r2SCAN+rVV10 run on As4BeMgSn2 [I-4, No. 82] finished: V_zz at the Mg nucleus = -0.43 ×10²¹ V/m², asymmetry parameter of the electric field gradient at Mg = 0.00, magnitude of e²qQ/h at the Mg site = 2.08 MHz, highest pure quadrupole resonance frequency of magnesium = 0.623 MHz, V_zz at the Be nucleus = 0.005 ×10²¹ V/m², asymmetry parameter of the electric field gradient at Be = 0.00
r2SCAN+U run on MnO6Se2Sr [P21/c, No. 14] finished: V_zz at the Sr nucleus = 3.45 ×10²¹ V/m², asymmetry parameter of the electric field gradient at Sr = 0.62, magnitude of e²qQ/h at the Sr site = 25.5 MHz, highest pure quadrupole resonance frequency of strontium = 4.11 MHz, V_zz at the Mn nucleus = 3.42 ×10²¹ V/m², asymmetry parameter of the electric field gradient at Mn = 0.28
r2SCAN+rVV10 run on InGaAs2 [I-42d] finished: V_zz at the In nucleus = 1.71 ×10²¹ V/m², asymmetry parameter of the electric field gradient at In = 0.00, magnitude of e²qQ/h at the In site = 31.8 MHz, highest pure quadrupole resonance frequency of indium = 5.31 MHz, V_zz at the Ga nucleus = -0.56 ×10²¹ V/m², asymmetry parameter of the electric field gradient at Ga = 0.00
DFT-r2SCAN run on Al5InSc2 [Amm2, No. 38] finished: V_zz at the In nucleus = -3.56 ×10²¹ V/m², asymmetry parameter of the electric field gradient at In = 0.04, magnitude of e²qQ/h at the In site = 66.5 MHz, highest pure quadrupole resonance frequency of indium = 11.1 MHz